Calculated properties

We ran SG4 on RuPdSi₂ [P4/mmm, No. 123] and found that its resistivity times mean free path, ρλ (in the basal plane) is 11.39 10⁻¹⁶ Ω m² and its resistivity times mean free path, ρλ (along c) is 11.07 10⁻¹⁶ Ω m².
We ran r2SCAN+D3(BJ) on LuClI₂ [P2₁/m, No. 11] (remark: doubtful) and found that its electron effective mass is 0.85 m_e.
When CaGaAsO [P6₃mc, No. 186] (in the CaAlAsO lattice) is calculated with DFT (r2SCAN), the calculated band gap is 2.10 eV.
We ran DFT-PBEsol on IrSnTe₄ [C2/m, No. 12] and found that its volume is 27.1 Å³/atom.
When NiSnSb [Pmn2₁, No. 31] is calculated with SevenNet-l3i5 (machine-learned potential) (remark: doubtful: it relaxed to a cell whose proportions differ from the given one's by over 8%), the volume is 21.1 Å³/atom.
We ran RPA@r2SCAN on Li₂HfO₃ [Cmmm, No. 65] and found that its formation energy is -3.02 eV/atom. Measurements on Li2HfO3 (monoclinic, C2/c) find a formation enthalpy of -1774 kJ/mol (298 K).
We ran RPA@r2SCAN on B4AsP3 [P-43m] and found that its formation energy is -0.41 eV/atom.
When ScAlN₂ [P4/nmm, No. 129] (under 1.5 GPa) is calculated with DFT-PBEsol (remark: without LO-TO splitting), the highest zone-center phonon is 779 cm-1.
When Mn5Fe [P-62m] (+1.12% shear strain between [11-20] and [1-100]) is calculated with DFT (r2SCAN), the lowest optical phonon at the zone centre (negative if imaginary) is -125.8 cm⁻¹.
When cubic perovskite BaMoO₃ [Pm3̄m, No. 221] (-1% [001] uniaxial strain) is calculated with HSE12s (remark: without LO-TO splitting), the highest zone-center phonon is 578 cm-1.
When InAl₂NSb₂ [Cm, No. 8] is calculated with HSE03, the density of states within about 0.2 eV of the Fermi level is 0.211 states/eV per atom.
We ran DFT-PBEsol on PtRh₂ [P3̄m1, No. 164] (in the PtPd₂ lattice) and found that its resistivity from phonons at 300 K (in the basal plane) is 7.936 μΩ cm, its resistivity from phonons at 300 K (along c) is 9.754 μΩ cm, its electron-phonon coupling constant λ is 0.471 and its electrons' mean free path at 300 K is 5.094 nm.
We ran SevenNet-l3i5 (machine-learned potential) on V₅Pt [Cmmm, No. 65] and found that its volume is 13.9 Å³/atom.
When K₄InI₃Br₂ [C2/m, No. 12] (+3% [010] uniaxial strain) is calculated with DD-r2SCANH, the calculated smallest direct gap is 4.735 eV.
We ran SevenNet-l3i5+D3(BJ) (machine-learned potential) on InGa₃Al₂P₄As₂ [Cm, No. 8] and found that its longitudinal speed of sound in a polycrystal is 5.374 km/s, its transverse speed of sound in a polycrystal is 2.905 km/s and its elastic Debye temperature is 345.8 K.
We ran hybrid DFT (HSE06) on InGa₆P₇ [R3m, No. 160] (+2% biaxial strain in (0001), no Poisson relaxation) and found that its lowest optical phonon at the zone centre (negative if imaginary) is 42.94 cm⁻¹.